monoclinic RbTeSe (C2) | HSE | theoretical direct band gap with SOC: 1.19 eV